Calculations on Sc5Au4Al (space group P4/mmm, #123) with DFT-r2SCAN yield an unscreened plasma frequency of 4.40 eV, an RMS Fermi velocity of 5.02 ×10⁵ m/s, a ρ·λ of 13.5 ×10⁻¹⁶ Ω m², an ω_p,min of 3.44 eV, a maximum plasma energy ħω_p of 4.81 eV and an electrical resistivity times electron mean free path (ρ·λ) for transport along the best axis of 11.9 ×10⁻¹⁶ Ω m².

Calculations on CaLa2Cu (space group Cmcm, #63) with DFT-r2SCAN yield an unscreened plasma frequency of 2.47 eV, an RMS Fermi velocity of 2.88 ×10⁵ m/s, a ρ·λ of 24.5 ×10⁻¹⁶ Ω m², an ω_p,min of 2.09 eV, a maximum plasma energy ħω_p of 2.75 eV and an electrical resistivity times electron mean free path (ρ·λ) for transport along the best axis of 20.9 ×10⁻¹⁶ Ω m².

Calculations on La3Zn3Si (space group Imm2, #44) with DFT-r2SCAN yield an unscreened plasma frequency of 2.13 eV, an RMS Fermi velocity of 2.52 ×10⁵ m/s, a ρ·λ of 30.0 ×10⁻¹⁶ Ω m², an ω_p,min of 0.87 eV, a maximum plasma energy ħω_p of 2.71 eV and an electrical resistivity times electron mean free path (ρ·λ) for transport along the best axis of 18.7 ×10⁻¹⁶ Ω m².

With DFT-r2SCAN, we obtain for MnPt6Cu (space group Fm-3m, #225) an unscreened plasma frequency of 5.46 eV, an RMS Fermi velocity of 4.45 ×10⁵ m/s and a ρ·λ of 8.00 ×10⁻¹⁶ Ω m².